Computed values

We ran PET-OMat-S (machine-learned potential) on zinc at the nickel position (4-fold site) in Ni5B3 [Fmmm] (1 in every 20 substituted) and found that its substitution energy E_sub is 1.18 eV. When the (110) surface of Sc2HfIn3 [P4/mmm] (4.5 Å film) is calculated with HSE12s, the calculated band-gap energy is 0.00 eV. We ran r²SCAN on the neutral chromium vacancy in Cr4GeSe8 [F-43m] (simulation box of 26 atoms) and found that its density of states N(E) averaged over approximately EF ± 0.4 eV is 0.246 states/eV per atom, its spin polarization near EF is 66.07 %, its total magnetization of the cell is 17.79 μB and its maximum site-projected spin moment is 3.012 μB. When the (0 1 0) VNbHf2N4 surface [Cm] (thickness t = 7.8 Å) is calculated with HSE06, the work function Φ is 3.50 eV.